DFT (r2SCAN) gives a (0001)-oriented surface of Cu₃TlSe₃ in R-3 an E_surf of 0.17 J/m².
DFT (r2SCAN) gives the (01-18) surface of MgZr3Ni8 in R3m (no spin) an E_surf of 2.17 J/m².